First-principles data

| Compound | Space group | System | Functional | Remark | Result |
|---|---|---|---|---|---|
| Al₆Re | Cmcm, no. 63 | randomly distributed Re vacancies, 6.1 per 100 lattice sites, or 43% of the Re sites, atoms at rest, averaged over directions | r2SCAN + Kubo-Greenwood on PBEsol geometries | not checked against measurements; the perfect host distorts too | residual resistivity ρ0 86.1 μΩ cm; concentration-normalised residual resistivity of the defects 14 μΩ cm per % of sites |
| amorphous phase of Mo₅₀Al₅₀ | - | melt-quenched, atoms at rest | r2SCAN + Kubo-Greenwood on PBEsol geometries | this method missed its lab check on glasses; a learned potential made the glass | residual resistivity 191 μΩ cm |
| Al₃Ni₅ | Cmmm, no. 65 | randomly distributed Ni vacancies, 6.2 per 100 lattice sites, or 10% of the Ni sites, atoms at rest, averaged over directions | PBEsol + Kubo-Greenwood | not checked against measurements; may be somewhat high, as the method gives the perfect crystal a resistivity too; a cell changed shape, which a film might not allow | residual resistivity ρ0 55.0 μΩ cm; concentration-normalised residual resistivity of the defects 8.8 μΩ cm per % of sites |
| Mo3Al | Pm-3n | randomly placed Al atoms on Mo sites, 3.1 per 100 lattice sites, or 4% of the Mo sites, atoms at rest, averaged over directions | LDA + Kubo-Greenwood on PBEsol geometries | not checked against measurements | residual resistivity ρ0 105 μΩ cm; concentration-normalised residual resistivity of the defects 34 μΩ cm per % of sites |